| crystal | case | functional | remark | result |
|---|---|---|---|---|
| wet-etch step in which aqueous F⁻ together with NH4⁺ breaks the Si-Ge bond of SiH2(GeH3)-GeH3 (cluster model for SiGe) | explicit solvation by 3 extra waters, 1 molar etchant in preassociated form, associative channel, distinct from the lowest channel identified | ωB97M-V/SMD//B3LYP-D4 | this method missed its lab check; rough, as a constrained structure stands in for a saddle; ωB97M-V's barriers for Ge and SiGe are far above those from measured etch rates | maximum Gibbs energy rise from the reactants or any minimum to a later transition state at 25 °C 98.8 kJ mol⁻¹ |
| hydrogen interstitial (H_i) in amorphous In-Ge oxide with In:Ge = 5:1 | charge state q = -1, hydroxyl with r(O–In) = 2.10, 2.18 Å and r(H···O) = 1.53 Å to the next O | r²SCAN | a learned potential made the glass; this method's wavenumbers just missed their lab check | harmonic O-H stretching frequency 2878 cm-1; O-H bond length 1.003 angstrom; q_Bader(H) 0.61 e |